Q: What does r2SCAN give for Cd2Zn4SeS5 [P1] (+3% uniaxial strain along [001], other dimensions held)?
A: The calculated smallest direct gap is 1.860 eV.

Task: estimate the HSE06 result for monoclinic ZnMg3O4 [C2/m].
Answer: calculated smallest direct gap 5.625 eV